Computed values

## HfCrNbN3 (Imm2), at 16 GPa
DFT (PBEsol) results
density of states within about 0.2 eV of the Fermi level: 0.409 states/eV per atom
spin polarisation near the Fermi level: -0.45 %
largest spin moment on one atom: 2.006 μB